Simulation summary

Crystal; Symmetry; System; Functional; Remark; Mean atomic volume [A^3/atom]
O6PbSrTi2; P4/mmm, No. 123; (001) plane strained biaxially by -0.5%; r2SCAN; -; 12
B2C2CuLi; Imm2, No. 44; -; PET-OMAD-S (machine-learned potential); -; 8
LaMgOsY; F-43m, No. 216; -; r2SCAN; -; 24
CGeSi2; Cm, No. 8; -; MACE-MPA-0 (machine-learned potential); doubtful: it relaxed to a cell whose proportions differ from the given one's by over 8%; 15
AsGaIn2P2; Imm2, No. 44; (001) plane strained biaxially by -0.75%; PET-MAD-S 1.6+D3(BJ) (machine-learned potential); -; 24
CHfN2Ti2; Immm, No. 71; P = 12 GPa; PBE; -; 10
LaPt2GeSn; Pmm2; +1.5% uniaxial strain along [001]; PBEsol; -; 21
HfZr2N3; P-3m1; -; PBE; -; 12